When the gas-phase dissociative electron attachment e⁻ + AlH2(hmds) → AlH(hmds) + H⁻ (hmds: bis(trimethylsilyl)amido) is calculated with ωB97M-V//ωB97X-D3(BJ) (remark: not checked against measurements), the thermochemical threshold energy at 0 K is 2.91 eV.

When the gas-phase dissociative ionization e⁻ + GaMe2(O2CH) → GaMe2⁺ + O2CH + 2 e⁻ is calculated with r²SCAN-D4//ωB97X-D3(BJ) (remark: not checked against measurements), the thermochemical threshold energy at 0 K is 10.78 eV.

When Al⁻ production from gas-phase AlI by electron attachment with I atom loss is calculated with r²SCAN-D4//ωB97X-D3(BJ) (remark: not checked against measurements), the thermochemical threshold energy at 0 K is 3.07 eV.

When As⁻ formation from gaseous As(NH₂) by electron attachment with loss of neutral NH₂ is calculated with B2GP-PLYP-D3(BJ)//ωB97X-D3(BJ) (remark: not checked against measurements; a ground state's spin is unsure), the thermochemical threshold energy at 0 K is 1.87 eV.

We ran r²SCAN-D4//ωB97X-D3(BJ) on the gas-phase dissociative electron attachment e⁻ + SnH2Et → SnH2 + C2H5⁻ (remark: not checked against measurements) and found that its thermochemical threshold energy at 0 K is 1.94 eV.

We ran ωB97M-V//ωB97X-D3(BJ) on the dissociative attachment process e + ZrCl₂(OH) → Cl⁻ + ZrCl(OH) in the gas phase (remark: not checked against measurements; a ground state's spin is unsure) and found that its thermochemical threshold energy at 0 K is 1.81 eV.

We ran r²SCAN-D4//ωB97X-D3(BJ) on dissociative electron ionisation of isolated InCl₂(NH₃) (products: InCl₂, NH₃⁺, 2 e⁻) (remark: not checked against measurements) and found that its thermochemical threshold energy at 0 K is 10.85 eV.

When the gas-phase ion-pair formation e⁻ + GaMe2(CH2SiMe3) → GaMe(CH2SiMe3)⁺ + CH3⁻ + e⁻ is calculated with r²SCAN-D4//ωB97X-D3(BJ) (remark: not checked against measurements), the thermochemical threshold energy at 0 K is 8.79 eV.